With r2SCAN, we obtain for an isolated sheet of rhombohedral boron nitride (3-layer-thick film) (remark: doubtful) an ionization potential of 5.9 eV.

Calculations on Ga substituting for Si in orthorhombic MgSiN2 [Pna21] (1 in 8) with PBEsol (remark: doubtful: the moment doesn't fit the electron count, so bands are partly filled on this k-mesh) yield a total spin moment ms of the cell of 0.841 μB and a largest atomic spin magnetic moment of 0.092 μB.

Calculations on La2CoNi7Zn2 [P-6m2] with PBEsol yield a ΔEf of -0.3 eV per atom.

With PBEsol, we obtain for Sn3Si5Ge4 [P31m] a V/N of 24 Å^3/atom.

Calculations on ordered In2S2.5Se0.5 [C2] with PBE yield a ΔEf of -0.5 eV per atom.

With MACE-MPA-0 (machine-learned potential), we obtain for a neutral tantalum interstitial in Ta2W2CN [P2/m] (24-atom supercell, referenced to the pure elements) an E_f of 7.0 eV.

With MACE-MPA-0 (machine-learned potential), we obtain for Co2NiSi6 [P-3m1] a V/N of 13 Å^3/atom.

With PBEsol, we obtain for HfTaSi2 [P4/mmm] an average DOS within approximately ±0.4 eV of the Fermi level of 0.507 states/eV per atom.

With SevenNet-l3i5 (machine-learned potential), we obtain for the (001) surface of MnAu2 [I4/mmm] (d_slab = 17.2 Å) a γ_surf of 1.1 J m⁻².

Calculations on TaNbC [P3m1] with SCAN yield an average DOS within approximately ±0.4 eV of the Fermi level of 0.302 states/eV per atom.

With PBE+D3(BJ), we obtain for In substituting for Si in GeSiO4 [Cmmm] (1 in 4) a theoretical largest gap near EF of 2.168 eV and a theoretical E_LUMO − E_HOMO of 0.000 eV.

With PET-OMat-S (machine-learned potential), we obtain for the (001) surface of lithium aluminate [P4_12_12] (d_slab = 7.9 Å) a γ_surf of 1.6 J m⁻².

With rVV10, we obtain for ordered SnGeTe0.5S2.5 [P2_1] a mixing enthalpy with respect to P21/c SnGeS3 and P21/c SnGeTe3 of 28.31 meV per atom.

With PBEsol, we obtain for phosphorus replacing carbon (site 3 of 5) in TaSi4C5 [P3m1] (site fraction 1/20) an average DOS within approximately ±0.4 eV of the Fermi level of 0.170 states/eV per atom.

Calculations on the (11-20) surface of ordered GaP0.8As0.2 [R3m] (d_slab = 5.9 Å) with PBE yield a mean distance to the closest neighbouring atom of 2.374 Å, a vertical distance between the film's topmost and bottommost nuclei of 4.587 Å and a shortest interatomic distance of 2.343 Å.

Calculations on Ta2Ga3 [P4/m] with PET-MAD-S 1.6 (machine-learned potential) yield an elastic stiffness constant C44 of 74.78 GPa.